Simulation summary

With r2SCAN ΔSCF on r2SCAN+rVV10 geometries, we obtain for a C atom (bonded to 3 H and N; one of 4 alike) of intact adsorbed Zr(NEtMe)4 on bare MgO(100) surface (0.71 nm⁻² coverage) (remark: not checked against measurements) a ΔEB(C 1s) relative to C bound to 3 H and N in TEMAZr vapor of -0.81 eV, an initial-state part of the C 1s shift (relative to C bonded to 3 H and N in gaseous Zr(NEtMe)4) of 0.13 eV and a final-state (screening) part of the C 1s shift (relative to C bonded to 3 H and N in gaseous Zr(NEtMe)4) of -0.94 eV.
With CCSD(T)//ωB97X-D3(BJ), we obtain for the gas-phase ion-pair formation e⁻ + GaH3(PMe3) → GaH3⁻ + PMe3⁺ + e⁻ (remark: not checked against measurements) a thermochemical reaction threshold ΔE(0 K) of 8.55 eV.
With PBEsol + Boltzmann transport, we obtain for L12 Al3Li(111) with a flat, clean surface (primitive surface cell) (remark: the same calculation in r2SCAN missed its lab check on pure metals) a 1 - p (0 for a specular surface) of 0.685, a thickness-normalized surface resistivity contribution, Δρ·t per surface, thick film of 9.68 μΩ cm nm, a 1 - p, unrelaxed (0 for a specular surface) of 0.679 and a dρ/d(1/t) per surface in the thick-film limit for specularity parameter p = 0 of 14.14 μΩ cm nm.
With PBEsol ΔSCF on r2SCAN+rVV10 geometries, we obtain for an O atom (in a molecule with no bond to the surface; bonded to H and C; donating an H bond to O) of intact adsorbed acetic acid on a-SiO2 functionalized with OH at 4.1 groups/nm² (0.69 nm⁻² coverage) (remark: its lab check passed, but had no case like this; one small patch, and a learned potential made the glass; the surface is metastable, as it has a lower form) an O 1s binding energy (referenced to the vacuum level of the adsorbate-free surface, calibrated to one measured line) of 539.62 eV and a binding energy offset of the oxygen 1s photoemission peak from the substrate's own peak of 1.46 eV.